Computed values

We ran LAK on r²SCAN geometries on heavily Bi-doped 4H-SiC (P6_3mc) with 2.78% substitution on the Si sublattice (1.3×10²¹ cm⁻³) (ordered array of neutral impurities on quasi-cubic (k) sites, 4 nearest-neighbor C, pure host's r2SCAN lattice, local symmetry 3m, spin-orbit coupling neglected) (remark: not checked against measurements) and found that its calculated band gap E_g of the undoped host is 3.008 eV.
When the gas-phase reaction AlH2(dmap) → AlH2(CH3N(CH2)CH3) + CH3CHO (dmap: 1-dimethylamino-2-propoxide) is calculated with RPBE//PBE0-D3(BJ) (remark: the same calculation in ωB97M-V missed its lab check on main-group barriers), the activation enthalpy at 298 K (one step) is 201.1 kJ mol⁻¹.
When Pca2₁ ZrO₂ with an uncompensated oxygen-vacancy concentration of 1.56% of the O sublattice (Zr₃₂O₆₃ supercell, -2% biaxial strain in the (111) film plane, monodomain, long axis in direction 1 and fluorite-referenced polarization in direction 3) is calculated with r²SCAN (remark: not checked against measurements), the substrate-clamped piezoelectric constant d33,f in the out-of-plane direction is -3.62 pm/V.
We ran GGA-PBEsol on the band of the O-H stretch of weakly hydrogen-bonded OH bonded to Si (the higher in wavenumber of 2 such; one mode per cell) at the reacting site before the step Hf-O-H* + HfCl4 → Hf-O-HfCl3* + HCl (earlier: HfCl4 binds at O-H and loses Cl as HCl, then H2O replaces the grafted group's Cl with OH, releasing HCl (three times)) on α-cristobalite SiO2(101) with 4.9 single silanols per nm² (1.6 nm² cell) and found that its average bond length for the stretching mode is 0.979 Å.
When the aqueous cleavage of the Hf-O bond of Hf(OH)3-OSi(OH)3 (a cluster model of a silicate of Hf) by HF2⁻ (3 further explicit waters, etchant at 1 mol/L, a path on which the metal first binds the new group) is calculated with ωB97M-V/SMD//B3LYP-D4 (remark: this method missed its lab check; the change with temperature is unreliable; rough, as its top isn't a saddle; the metal has fewer neighbors than in many solids, so may react far more easily than its film; the metal may hold too few waters; ωB97M-V's barriers on metals are below measured ones; forms with a further bridge, which can be much lower, were left out), the ΔG‡(80 °C, largest rise from reactants or any earlier minimum) is 61.3 kJ mol⁻¹ and the lg(k/s⁻¹) per bond from Eyring theory at 80 °C and c(etchant) = 1 mol/L is 3.8.
We ran ωB97M-V//ωB97X-D3(BJ) on the gas-phase dissociation GaH3(OMe2)⁻ (in loosely held pieces) → GaH3⁻ + Me2O (remark: not checked against measurements; the ion is at best metastable; a dipole-bound anion wouldn't show in this basis) and found that its dissociation energy at 0 K is 0.21 eV.
We ran scalar-relativistic r²SCAN on an isolated neutral Ne–Pb atom pair (lowest electronic state found, head-on collision, vs. center-of-mass energy) (remark: not checked against measurements; lacks spin-orbit coupling, which matters here) and found that its minimum approach distance at an energy of 1 eV is 2.082 Å, its minimum approach distance at an energy of 3 eV is 1.829 Å, its minimum approach distance at an energy of 10 eV is 1.544 Å, its minimum approach distance at an energy of 30 eV is 1.289 Å and its minimum approach distance at an energy of 100 eV is 1.020 Å.
When the removal of one surface atom as H2O(g) on HBr-treated amorphous InGaZnO₄ (bare before treatment, 6.0 HBr/nm² adsorbed) (periodic surface cell, 1.16 nm² in area) is calculated with RPBE//r²SCAN+rVV10 (remark: not checked against measurements; a rebuilt layer, which a real surface needn't reach; an upper bound; one patch of a glass that a learned potential made), the removal energy at the easiest site found, with any ligands taken from the surface is 0.81 eV.
We ran optB88-vdW//rev-vdW-DF2 on bond scission in HCN* giving CH* + N* on Si-terminated tetragonal MoSi₂(112) after adsorption of an additional 16.9 Si atoms nm⁻² (slab area 1.24 × 10⁻¹⁴ cm² per cell) (remark: not checked against measurements; the surface itself rearranges; the layer rearranges into a lower form than its reference; the layer has a lower arrangement that the search missed) and found that its reaction energy with each species adsorbed separately is -0.43 eV.
We ran r²SCAN+rVV10 on yttrium-doped wurtzite Al₀.₆₇Sc₀.₃₃N (8.33% of cation sites) ((0001) layer biaxially strained by +1%, one Al₂₈Sc₁₆Y₄N₄₈ quasirandom cell, no configurational averaging) (remark: this method missed its lab check) and found that its ε_xx^∞ (x ⊥ c) is 5.23 and its high-frequency dielectric constant parallel to the c axis is 5.44.
We ran LAK + Landauer transport on the 19.1° [111] asymmetric tilt grain boundary (-1 5 -4)/(-1 2 -1) in fcc Cu (remark: the same calculation in r2SCAN missed its lab check; a lower structure may exist; may depend on the cell's size; may not be converged) and found that its RA product is 0.150 fΩ m², its average reflection probability R for electrons incident from the (-1 5 -4) grain is 15.9 %, its average reflection probability R for electrons incident from the (-1 2 -1) grain is 13.4 % and its Landauer conductance per unit area is 0.9753 ×10¹⁵ S/m².
When OSiO adsorbed on the Al/Co termination of CoAl(110) is calculated with r²SCAN+rVV10//rev-vdW-DF2 (remark: the same calculation in rev-vdW-DF2 missed its lab check; the slab's lower magnetic state isn't used), the formation energy relative to H₂O(g), SiH₄(g) and H₂(g) is -2.32 eV.